We ran r2SCAN on rhenium ditelluride (P-3m1, trigonal) (remark: doubtful: it includes the strain energy of another functional's geometry) and found that its ΔE relative to 2H is 82.92 meV atom⁻¹.